First-principles data

a-InGaZnO4 model prepared by cooling at 3 K/ps, In atom (neighbours O at 2.05, 2.08, 2.09, 2.26 and 2.45 Å; nearest metal Zn at 2.92 Å; 6.3 Å from the defect) at an O vacancy holding one H (charge 0; as H on metal; the missing O was bonded to 2 In and 1 Ga; nearest metals Ga at 1.7 Å, In at 2.0 Å, In at 2.4 Å, Ga at 3.3 Å and Zn at 3.4 Å) by r²SCAN (remark: not checked against measurements; a learned potential made the glass; it may ionize in a larger cell; this method's Ga and In couplings were 30 to 70% too small in two measured radicals; the isotropic part lacks core polarization; this form is never the stable one in HSE06) => isotropic part of the ¹¹⁵In hyperfine tensor 298 MHz, principal value of A(¹¹⁵In) with the smallest magnitude 293 MHz, ¹¹⁵In hyperfine interaction along the principal axis of second-strongest coupling 294 MHz, largest-magnitude principal value of the ¹¹⁵In hyperfine tensor 307 MHz